Computed values

r2SCAN+rVV10 predicts that the reaction Mg(C5H5)2(g) + H* → MgC5H5* + C5H6(g) (exchange with a surface group; the molecule's C atom bonds to the surface group's H atom, and the rest of the molecule stays on the surface) at a surface N atom on H-terminated Al₀.₂₅Ga₀.₇₅N(0001̄) (75% H coverage of the top-layer atoms, lateral cell area 1.04 nm²) (remark: not checked against measurements; crowded by its periodic images; includes a rearrangement after desorption; one random arrangement of the alloy) has an overall barrier (largest rise from any state to a later one, desorption included) of 1.44 eV.
DFT (r2SCAN) gives an O vacancy near the interface of SiO₂ on polar GaN surfaces (1.2 Å into the amorphous SiO2 from interface 1, the Ga face, (0001), of GaN against SiO2, total charge +1, reaction: H in the O vacancy → the vacancy + H on a nearby anion) (remark: one path at one site in one model; the products have a lower arrangement; not checked against measurements) a reverse barrier of 1.40 eV and a reaction energy (final less initial state) of 1.01 eV.
RPBE predicts that Ga migration by the vacancy mechanism in Rh (Fm-3m) (path: the lowest for long-range travel, on Rh's site, paired with a vacancy of Rh) has a migration barrier of 1.54 eV.
DFT (r2SCAN) predicts that N on O's site in alpha-SnO (P4/nmm) (charge -1, atom: Sn with 1 N at 2.17 Å and 3 O at 2.27 to 2.28 Å, 2.2 Å from the defect) has a Bader charge of Sn (ground state) of 1.25 e and a change in the Bader charge of Sn (from the perfect crystal) of -0.07 e.
B2GP-PLYP-D3(BJ)//ωB97X-D3(BJ) predicts that the vapor-phase elimination of atomic F from BiOF to give BiO (remark: not checked against measurements) has a bond dissociation energy at 0 K of 3.87 eV.
rev-vdW-DF2 predicts that the band of the skeletal bend at CH bonded to two C (mixed with the skeletal bend at CH bonded to two C and Cu; skeletal bend at C bonded to two C and N; the highest in wavenumber of 5 such; one mode per cell) at the reacting site after the step aniline → NHPh* + H* (aniline dissociates at a bond to H) on adsorbate-free Cu(111) (0.9 nm² per periodic cell) (remark: such values missed their lab check in r2SCAN+rVV10; the product may have lower forms) has a harmonic wavenumber of 981 cm-1.
LAK on r2SCAN geometries predicts that an O atom (bonded to 1 In and 3 Zn; 3.51 Å from the defect) at an O vacancy (charge +2; the missing O was bonded to 2 In, 1 Ga and 1 Zn; nearest metals In at 2.2 Å, Ga at 2.3 Å, In at 2.3 Å, Zn at 2.9 Å and Zn at 3.4 Å) in a-InGaZnO (In:Ga:Zn = 2:1:3) (remark: such values missed their lab check; a learned potential made the glass; includes a lasting rearrangement of the glass) has a quadrupole coupling C_Q of ¹⁷O of -1.69 MHz.
r2SCAN ΔSCF on r2SCAN+rVV10 geometries predicts that a surface O atom (bonded to H and Zn, and to In of the adsorbate; donating an H bond to O; 0.5 Å above the adsorbate-free surface's top heavy atom) beside the adsorbed product of the step O-H* + InMe3 → O-InMe2* + CH4 on (0001)-oriented wurtzite-phase ZnO, surface-hydroxylated to 5.6 bridging OH groups/nm² (surface coverage 0.92 nm⁻²) (remark: its lab check passed, but had no case like this; the slab has an unscreened polarization field; the slab's own field lowers the top's lines by roughly 0.2 eV against the substrate's; the product may have lower forms) has a core-level O 1s binding energy (from the vacuum level of the adsorbate-free surface, calibrated to one measured line) of 534.09 eV, a core-level O 1s binding-energy shift (relative to the substrate's own line) of 0.81 eV and an initial-state part of the O 1s shift (relative to the substrate's own line) of -0.18 eV.
HSE06 on r2SCAN geometries predicts that an O atom (bonded to 1 In, 1 Ga and 1 Zn at 1.78 to 2.13 Å) in a-InGaZnO (In:Ga:Zn = 2:1:1) (quenched sample no. 7, free of defects) (remark: such values missed their lab check; a learned potential made the glass) has a quadrupole coupling C_Q of ¹⁷O of 3.87 MHz.
B2GP-PLYP-D3(BJ)//ωB97X-D3(BJ) predicts that the gas-phase DEA pathway of Te(SH)₂ with Te(SH)⁻ as the ionic fragment and SH as the neutral fragment (remark: not checked against measurements) has a thermochemical threshold energy at 0 K of 0.17 eV.
ωB97M-V/SMD//B3LYP-D4 with no outer waters gives the aqueous conversion of [VO2(C6H5O2)(OH)]⁻ (tetrahedral, singlet, ligand bound by 1 phenolic O, protonated at phenolic O) to [VO(C6H4O2)(OH)2(H2O)]⁻ (octahedral, singlet, ligand bound by 2 phenolic O) (balanced by liquid water; ligand, in any protonation state: catecholate) (remark: not checked against measurements) a standard Gibbs energy change at 25 °C of 20.5 kJ/mol.
harmonic transition-state theory on RPBE//rev-vdW-DF2 predicts that Al(CH₃)F* dissociation to Al(CH₃)* + F* at the (110) surface of tungsten has a log10 of the forward rate constant in s⁻¹ (200 °C) of 8.7, a log10 of the forward rate constant in s⁻¹ (300 °C) of 9.5, a log10 of the forward rate constant in s⁻¹ (400 °C) of 10.0 and a log10 of the backward rate constant in s⁻¹ (300 °C, per site at unit coverages) of 11.3.
RPBE//r2SCAN+rVV10 gives the reaction Mo(PhEt)2 → C16H19Mo* + H* (by C-H scission; Mo(PhEt)2 = bis(ethylbenzene)molybdenum) on clean molybdenum (110) surface (in-plane cell area 1.12 nm²) (remark: r2SCAN+rVV10 missed its lab check on barriers; a lower path may exist; a structure isn't fully relaxed; crowded by its periodic images) a transition-state energy (relative to the separated reactants) of 0.07 eV.
ωB97X-D3(BJ) gives gaseous GaMe(dmae) (name: (2-dimethylaminoethoxo)(methyl)gallium) a zero-point energy of 4.951 eV.
DFT-PBEsol gives the band of the O-H stretch of hydrogen-bonded OH bonded to two Al and Hf (2 modes per cell) at the reacting site before the step O-H* + O-HfCl3* → (O)2HfCl2* + HCl (earlier: HfCl4 binds at O-H and loses Cl as HCl) on hydroxylated α-Al2O3(0001), with 15.3 bridging OH per nm² (1.4 nm² cell) (remark: not checked against measurements; rough, from few k-points) an infrared intensity (per cell, summed over both in-plane directions) of 2100 km/mol.
hybrid DFT (HSE06) gives NbAu2 (P6/mmm) (r2SCAN structure) (remark: the lattice has imaginary phonons at 295 K in one or more functionals) a mean Fermi velocity of 8.98 ×10⁵ m/s.
hybrid DFT (HSE06) predicts that N_S in free-standing puckered monolayer SnS (remark: such sites, shapes and spins missed their lab check) has a net spin moment (charge -1) of 0.0 μB, a distance from the N atom to its nearest neighbour, Sn (charge -1) of 2.10 Å and a Bader charge of the N atom (charge -1) of -1.60 e.
r2SCAN+SOC + Boltzmann transport with a constant relaxation time gives La3AlC (Pm-3m) (r2SCAN structure) (remark: the same calculation in r2SCAN missed its lab check on Hall coefficients for a constant mean free path) an ordinary weak-field Hall coefficient at 295 K (negative if electron-like) of 10.4 ×10⁻¹⁰ m³/C.
LAK on r2SCAN geometries gives an O atom (bonded to 1 In, 1 Ga and 1 Zn; 2.49 Å from the defect) at an O vacancy (charge +2; the missing O was bonded to 1 In and 2 Ga; nearest metals Ga at 2.1 Å, In at 2.4 Å, Ga at 2.5 Å, Ga at 3.2 Å and Ga at 3.4 Å) in a-InGaZnO (In:Ga:Zn = 1:2:1) (remark: such values missed their lab check; a learned potential made the glass) a quadrupole coupling C_Q of ¹⁷O of 4.12 MHz.
harmonic transition-state theory on optB88-vdW//rev-vdW-DF2 predicts that dissociation of adsorbed CH₃CH into CH₂CH* and H* on Si-terminated Mo₃Si(110) (remark: the same calculation in rev-vdW-DF2 missed its lab check on barriers) has a log10 of the forward rate constant in s⁻¹ (200 °C) of 7.3, a log10 of the forward rate constant in s⁻¹ (300 °C) of 8.2, a log10 of the forward rate constant in s⁻¹ (400 °C) of 8.9 and a log10 of the backward rate constant in s⁻¹ (300 °C, per site at unit coverages) of 10.6.
ωB97M(2)//PBE0-D3(BJ) gives the gas-phase reaction WF6(CO) → WF6 + CO (remark: this method missed its lab check; a ligand is only loosely held) a bond dissociation enthalpy at 298 K of 0.9 kJ/mol.
PBE0-D3(BJ)//ωB97X-D3(BJ) predicts that gaseous HfMe2 (name: dimethylhafnium) (remark: not checked against measurements; the spin-orbit correction may lower a closed shell slightly too much) has a vertical ionization energy of 6.52 eV, an adiabatic ionization energy of 6.26 eV, a vertical electron affinity of 0.37 eV and an adiabatic electron affinity of 0.39 eV.
hybrid DFT (HSE06) gives PtLuSi (#62) (r²SCAN geometry, b < a < c setting) a ballistic conductance per area (across the (111) plane) of 0.501 ×10¹⁵ S/m².
DFT (r2SCAN) predicts that B trapped at a vacancy of Al in CuAl2 (I4/mcm) (B next to 4 Al and 4 Cu) (remark: rough, from a coarse k-mesh) has a relaxation volume of -4.5 Å³.
ωB97M-V//ωB97X-D3(BJ) predicts that gaseous MoCpMe2⁻ (triplet, anion of: (cyclopentadienyl)dimethylmolybdenum) (remark: the singlet is spin-contaminated, so the true gap may differ much; a ground state's spin is unsure) has an electronic energy of the singlet relative to the triplet of 0.20 eV.
hybrid DFT (HSE06) gives a vacancy–fluorine defect pair (Va_O–F_O) in ZrHfO₄ (#7) (ordered alloy, ground-state structure in each charge state) (remark: not checked against measurements) a relaxation volume (charge +1, Fermi level at the valence band top) of -1.2 Å³, a relaxation volume (charge +1, Fermi level at the conduction band bottom) of 0.6 Å³, a slope of the formation energy with tensile biaxial strain in the (001) plane (charge +1, Fermi level at the valence band top) of -6 meV/% and a slope of the formation energy with tensile strain under uniaxial stress along [100] (charge +1, Fermi level at the valence band top) of -18 meV/%.
r2SCAN+rVV10//rev-vdW-DF2 gives CHCHC* dissociation into CHC* and CH* on the Hf/N-terminated HfN(100) surface (remark: the same calculation in rev-vdW-DF2 missed its lab check; the program warned about an electronic state) an activation barrier from the adsorbed reactant of 1.94 eV.
DFT (r2SCAN) predicts that Si₃N₄ (#176) (beta-Si₃N₄ structure type, [21̄1̄0] compression test, cell otherwise relaxed) (remark: the structure may change to another form before the highest stress) has a transverse strain (along [0001], at 18.5% compressive strain) of 4.4 %, a transverse strain (along [0001], at 19% compressive strain) of 4.6 %, a transverse strain (along [0001], at 20% compressive strain) of 5.1 %, a transverse strain (along [0001], at 22% compressive strain) of 6.2 %, a transverse strain (along [0001], at 24% compressive strain) of 7.3 % and a transverse strain (along [0001], at 25% compressive strain) of 8.0 %.
r2SCAN on r2SCAN+rVV10 geometries predicts that an O atom (in C5H9O2; bonded to C, and to Si of the surface; accepting an H bond from O) of reacted acetylacetone (enol) (turned into C5H9O2 (with H from the slab, on Si)) on Si₀.₅Ge₀.₅(100)-(2×1) with the dangling bond of every dimer atom saturated by one H (surface coverage 0.82 nm⁻²) (remark: one random arrangement of the alloy; other products may be lower) has a Bader charge of O (ground state) of -1.38 e, a Bader charge of O (with the core hole, counting its charge) of -0.82 e and an adsorbate's gain of Bader electrons with the core hole (which overstates the charge transfer) of 0.20.
ωB97M-V/C-PCM//B3LYP-D4 predicts that the Ge–Si bond-breaking reaction of water with GeH₂(SiH₃)-SiH₃ (a cluster mimicking SiGe) promoted by aqueous ethane-1,2-diamine (3 extra explicit H2O, [etchant] = 1 M, direct route, no adduct) (remark: this method missed its lab check) has a Gibbs energy of the reactant complex relative to the separated reactants (25 °C) of 31.5 kJ/mol, a Gibbs energy of the intermediate relative to the separated reactants (with the bond broken and a new group on the center, 25 °C) of 135.8 kJ/mol, a Gibbs energy of the second transition state relative to the separated reactants (H transfer, 25 °C) of 142.3 kJ/mol and a Gibbs energy of the product complex relative to the separated reactants (25 °C) of 33.8 kJ/mol.
HSE06 ΔSCF on r2SCAN geometries gives an In atom (with a share of the trapped electrons; neighbours O at 2.11, 2.14, 2.32 and 2.47 Å; nearest metal Ga at 2.64 Å; 1.71 Å from the defect) at an O vacancy (charge 0; the missing O was bonded to 1 In and 2 Ga; nearest metals Ga at 1.6 Å, In at 1.7 Å, Ga at 2.5 Å, Zn at 3.0 Å and Ga at 3.5 Å) in InGaZnO₄ (amorphous, low density, 5.53 g/cm³) (remark: not checked against measurements; a learned potential made the glass) a core-level In 3d binding-energy shift (relative to its element's mean in the defect-free film) of -0.23 eV.
r2SCAN+rVV10 gives SF6 adsorbed on bare α-quartz SiO2(0001), closed by siloxane bridges (coverage 0.70 per nm², intact) a deformation energy of the surface of 0.00 eV, a deformation energy of the adsorbate of 0.00 eV, an interaction energy of the deformed adsorbate and surface of -0.24 eV and a nonlocal dispersion term of the adsorption energy of -0.18 eV.